According to BLYP, Ag3CoSc4 [P4/mmm] has a net magnetic moment μ of 0.05 μB per atom.
According to r2SCAN, CoF6W [R-3] (using the CoCrF6 cell parameters) has a net magnetic moment μ of 0.12 μB per atom.
According to r2SCAN, CrS2Sr [P4/nmm] (using the BaCrS2 cell parameters) has a net magnetic moment μ of 1.00 μB per atom.
At the HSE03 level, Te5Ti [Cmmm] shows a net magnetic moment μ of 0.24 μB per atom.
According to HSEsol, Au2CoIn2 [P3m1] has a net magnetic moment μ of 0.39 μB per atom.
According to HISS, Fe2PtB2 [P4/mbm] (on the lattice of Fe2NiB2) has a net magnetic moment μ of 1.07 μB per atom.
According to r2SCAN, GdP2Y [R-3m] (+1.2% equibiaxial strain in (0001)) has a net magnetic moment μ of 1.75 μB per atom.
According to HSE06, CrF4Sr [I4/mcm] (spin-polarized, FM) has a net magnetic moment μ of 0.67 μB per atom.
According to MS1, InMn2Rh3 [P4/mmm] has a net magnetic moment μ of 1.45 μB per atom.
At the HSE06 level, As2MnMo [Pmn21] (AFM ↑↓↑↓) shows a net magnetic moment μ of 0.00 μB per atom.
At the HSE06 level, BaInNi4O7 [F-43m] (spin-parallel state) shows a net magnetic moment μ of 0.69 μB per atom.
According to HISS, Ni3PtAu2Cu9 [Cm] has a net magnetic moment μ of 0.20 μB per atom.
At the LDA level, Ba3FeO6Sb2 [P-3m1] shows a net magnetic moment μ of 0.33 μB per atom.
According to r2SCAN, As3MnNi4Y2 [P-4m2] (using the Y2MnNi4P3 cell parameters) has a net magnetic moment μ of 0.37 μB per atom.
At the HISS level, LaCoGe [P4/nmm] (spins alternating (001) planes) shows a net magnetic moment μ of 0.00 μB per atom.
At the PBEsol+SOC level, CuF6La [R-3m] shows a net magnetic moment μ of 0.25 μB per atom.
At the rev-vdW-DF2 level, Br2NiO2Sr2 [I4/mmm] (spin-polarized, FM) shows a net magnetic moment μ of 0.09 μB per atom.
According to SCAN, NbO8Ti2V [Cmm2] (using the VHf2NbO8 cell parameters) has a net magnetic moment μ of 0.17 μB per atom.
At the r2SCAN-L level, CoMn4Ni3Pd2Pt2 [I4mm] shows a net magnetic moment μ of 1.62 μB per atom.
At the PBEsol level, CuF8Mn2Sr [Cmmm] shows a net magnetic moment μ of 0.75 μB per atom.
According to LDA+SOC, CrCs2H6Li [P-3m1] (magnetic moments reversed on every other (0001) plane) has a net magnetic moment μ of 0.00 μB per atom.
According to GAM, CrNiF6 [R-3] has a net magnetic moment μ of 0.00 μB per atom.
According to PBEsol+SOC, C2Sc3Ti [P63/mmc] (under 6 GPa pressure) has a net magnetic moment μ of 0.07 μB per atom.
According to PBEsol, Al4Mn3Ni [Pmmm] has a net magnetic moment μ of 0.58 μB per atom.
According to HSE06, CGd2N2O2 [P-3m1] (using the Nd2CN2O2 cell parameters) has a net magnetic moment μ of 2.00 μB per atom.
At the PBEsol level, Mn5Sc4W [P4/mmm] shows a net magnetic moment μ of 0.51 μB per atom.
At the PBEsol level, FeMnNi6 [P4/mmm] (+3.6% [110]/[001] shear strain) shows a net magnetic moment μ of 1.20 μB per atom.
When Co3Nb (C15, Fd-3m) is measured, the saturation moment per atom is 0.128 μB. At the MVS level, Co3Nb [I4/mmm] shows a net magnetic moment μ of 0.71 μB per atom.
At the HISS level, Al3Fe4Mn [P4/mmm] (+2% strain applied along the [001] axis) (remark: doubtful: it relaxed to a cell whose proportions differ from the given one's by over 8%) shows a net magnetic moment μ of 1.92 μB per atom.
At the LAK level, Pd3FePt4 [P4/mmm] (on the lattice of Mn3FePt4) shows a net magnetic moment μ of 0.79 μB per atom.
According to TASK, chromium sulfide chloride [Pmmn] has a net magnetic moment μ of 1.00 μB per atom.
According to AM05, CCr2PtW [P4/mmm] (+1% biaxial strain in (001), no Poisson relaxation) has a net magnetic moment μ of 0.00 μB per atom.